{"compound": "(100)-oriented GaInSeTe surface", "space_group": "C2", "system": "12.7-Å-thick slab", "method": "GGA-PBE", "EA [eV]": 4.29}
{"compound": "(100)-oriented ordered Ge0.75Si0.25 surface", "space_group": "C2/m", "system": "H-capped slab of thickness 19.5 Å", "method": "r2SCAN+rVV10", "EA [eV]": 3.61}